* Pb1 Pt7 (Fm-3m, No. 225), +1% biaxial strain in the (110) plane: PBEsol (remark: doubtful: the average over energy may be far from the value at the Fermi level itself, and can even change the other way) density of states within about 0.2 eV of the Fermi energy 1.148 states/eV per atom
* B1 O3 V1 (R-3, No. 148): TPSS (remark: not the ground state; doubtful) hole conductivity effective mass (directional harmonic mean) 3.573 m_e
* Hf1 In1 Pd2 (P4/mmm, No. 123), -0.75% uniaxial strain along [100]: PBEsol atomic volume 17.7 A^3/atom
* In3TiSn2O6 (C2/c): HSE06 theoretical band gap 0.00 eV
* Se2 Tl1 Yb1 (P6$_3$/mmc, No. 194): PET-OMat-S (machine-learned potential) C$_{44}$ 20.21 GPa, ν$_H$ 0.266, longitudinal sound velocity v$_l$ (polycrystalline) 2.983 km/s, aggregate shear-wave velocity V$_S$ 1.683 km/s, Debye temperature derived from elastic moduli 182.1 K
* C$_7$H$_8$Cl$_2$O$_4$ (C2, No. 5), at 2 GPa: LDA (remark: doubtful) hole conductivity effective mass (directional harmonic mean) 6.914 m_e
* Te6 Ti3 V1 (R-3, No. 148): r²SCAN+rVV10 magnetic moment 0.50 μB per atom
* Ba1 Fe1 La1 O6 Sn1 (Pc, No. 7), spins ferromagnetic: TASK magnetic moment 0.50 μB per atom
* O6 Ta2 Zn1 (P4$_2$/mnm, No. 136): BEEF-vdW hole conductivity effective mass (directional harmonic mean) 2.069 m_e
* Mg2PdH4 (I4/mmm): PBEsol (remark: without LO-TO splitting) maximum zone-center phonon frequency (no LO-TO splitting) 1906 cm⁻¹
* La1 O6 Sb1 Ti1 (P312, No. 149): HSE06 theoretical band gap 4.66 eV
* Nb2PtPd3 (Pmm2), -1.5% biaxial strain in the (100) plane: r2SCAN longest Pt bond length in the first coordination shell 2.872 Å, strain perpendicular to the (100) plane 1.679 %
* HgMg2Te3 (Imm2): r2SCAN formation energy per atom -0.76 eV per atom
* Cd2 Hg4 Se1 Te5 (Cm, No. 8): PET-MAD-S 1.6 (machine-learned potential) (remark: without LO-TO splitting) maximum zone-center phonon frequency (no LO-TO splitting) 158 cm⁻¹
* Li1 P2 Pd2 Sm1 (P-3m1, No. 164), -1.2% uniaxial strain along [1-100]: CHGNet 0.3.0 (machine-learned potential) energy difference ΔE with respect to the unstrained lattice 0.409 meV/atom, tension-positive uniaxial stress -0.690 GPa
* Cr2 Mo4 Nb3 (P-3m1, No. 164): PBEsol bulk modulus B$_0$ 239 GPa